DFT results

Pb2ZrSnO6 in P4mm
functional: DFT (LDA)
computed minimum vertical band gap: 2.616 eV

tetragonal RuSrBaO$_4$ in I4mm, no. 107
functional: DFT-PBE
net magnetic moment μ: 0.1 Bohr magnetons per atom

Ti2TaNi2PdGe3 in Amm2, -1.5% biaxial strain in the (001) plane
functional: vdW-DF
remark: doubtful: the average over energy may be far from the value at the Fermi level itself, and can even change the other way
D(E) averaged from about 0.2 eV below to about 0.2 eV above E$_F$: 0.595 states/eV per atom

orthorhombic Ga$_3$InAs$_2$Sb$_2$ in Cmm2, no. 35
functional: SevenNet-0 (machine-learned potential)
lowest zone-center optical phonon frequency (negative if imaginary): 57.12 cm^-1

tetragonal InSc$_2$YN$_4$ in I-4m2, no. 119
functional: PBE0
computed minimum vertical band gap: 2.523 eV

tetragonal Sn$_2$PbCaO$_6$ in P4/mmm, no. 123
functional: MACE-MPA-0 (machine-learned potential)
volume per atom: 14 Å³ per atom

hexagonal GaHf$_4$N$_3$ in P6$_3$/mmc, no. 194
functional: DFT-PBEsol
crystal density: 12.99 g/cm3
mean nearest-neighbour (NN) spacing: 2.306 Å
cell length a: 3.172 Å
length of lattice vector c: 24.22 Å
mean bond length between the Ga site and its 12 nearest neighbours: 3.019 Å

orthorhombic Zn$_2$CdO$_3$ in Imm2, no. 44, +2% equibiaxial strain in (001)
functional: PET-MAD-S 1.6 (machine-learned potential)
volume per atom: 13 Å³ per atom

monoclinic ordered Ge$_{1.5}$Si$_{1.5}$N$_4$ in C2, no. 5
functional: PBEsol+D3(BJ)
effective mass of electrons: 0.37 mₑ

monoclinic MgMnCl$_2$Br$_2$ in C2/m, no. 12
functional: rVV10
mean bond length between the Mg site and its 6 nearest neighbours: 2.593 Å

trigonal ordered VS$_{0.5}$Se$_{1.5}$ in P3m1, no. 156
functional: PBE+D3(BJ)
ΔH$_f$: -0.8 eV per atom

orthorhombic AuPdCoFe$_3$ in Amm2, no. 38
functional: DFT-PBEsol
crystal density: 11.48 g/cm3
mean nearest-neighbour (NN) spacing: 2.532 Å
cell length a: 3.685 Å
cell parameter along the b axis: 3.772 Å
length of lattice vector c: 11.03 Å
mean bond length between the Au site and its 12 nearest neighbours: 2.650 Å

α-quartz silica
functional: rigid-ion Morse (force field)
total-energy difference E − E_P41212: -58.11 meV per atom

PtGe4 in Ccce
functional: optB88-vdW
D(E) averaged from about 0.2 eV below to about 0.2 eV above E$_F$: 0.233 states/eV per atom

Ti3Pt3GeSi2 in P-6, +1.12% shear strain between [1-100] and [0001]
functional: DFT-PBE
E$_{strained}$ − E$_{unstrained}$: 0.548 meV per atom
tangential stress: 1.029 GPa

trigonal ordered Ge$_{0.2}$Si$_{0.8}$C in P3m1, no. 156, at the lattice parameters of SnSi$_4$C$_5$
functional: HSE06@PBE
computed minimum vertical band gap: 3.856 eV

cubic HfOS (hafnium oxysulfide) in P2$_1$3, no. 198
functional: DFT-PBE
computed minimum vertical band gap: 3.494 eV

EuRhP in P213
functional: PBE+U
computed lowest unoccupied minus highest occupied band energy on the Brillouin-zone sampling grid (can exceed the band gap, 0 if smaller than 0.1 eV): 0.00 eV

HfTaCSi in R3m
functional: DFT-PBE
ΔH$_f$: -0.5 eV per atom

HgCdTe2 in P-4m2
functional: DFT-PBE
volume per atom: 37 Å³ per atom

cubic Cu$_3$MnCs$_4$F$_{12}$ in Im-3m, no. 229
functional: PBE+U
ΔH$_f$: -2.5 eV per atom

cubic IrCoMo$_6$ in Pm-3, no. 200, +0.75% equibiaxial strain in (111)
functional: DFT-PBE
D(E) averaged from about 0.2 eV below to about 0.2 eV above E$_F$: 1.235 states/eV per atom
spin polarization near the Fermi level: -11.49 %
largest on-site spin moment: 1.213 Bohr magnetons
E$_{strained}$ − E$_{unstrained}$: 1.707 meV per atom
mean in-plane stress σ$_∥$ (positive = tensile): 2.584 GPa

monoclinic HfCl$_4$ (hafnium tetrachloride) in P2/c, no. 13, +1% uniaxial strain parallel to [001]
functional: HSE06@PBE
computed minimum vertical band gap: 5.400 eV

orthorhombic HfSiO$_4$ (hafnium silicate) in Cmmm, no. 65, under +1.5% shear between [010] and [100]
functional: SevenNet-l3i5 (machine-learned potential)
E$_{strained}$ − E$_{unstrained}$: 0.495 meV per atom
tangential stress: 1.024 GPa